Simulation summary

## MgNi9Sb2 in P4/mmm
DFT-r2SCAN results
distance between the nearest magnesium and nickel atoms: 2.56 Å
NN Ni–Ni separation: 2.56 Å
distance between the nearest nickel and antimony atoms: 2.57 Å